Simulation summary

compound; functional; distance to the nearest Ni atom at the step's foot [Å]; Bader net atomic charge at the bottom of the step [e]; absolute Hirshfeld spin moment at the foot of the step [μB]
single Pd adatom at a close-packed step on vicinal Ni(100); RPBE; 2.55; -0.22; 0.24